compound	symmetry	system	method	remark	result
MnIr2Sn4	R-3m	-	MACE-MPA-0 (machine-learned potential)	not the ground state; without LO-TO splitting	ω_max(Γ) 159 cm-1
BeMg4Se3Te2	Imm2	-	DFT (r2SCAN)	-	mean atomic volume 26.9 A^3/atom
La2STeH2	P-3m1	+2% strain applied along the [1-100] axis	evGW0@r2SCAN	-	calculated direct gap Eg,dir 3.134 eV
CaYSe2	R-3m	-	vdW-DF2	-	mean atomic volume 26.6 A^3/atom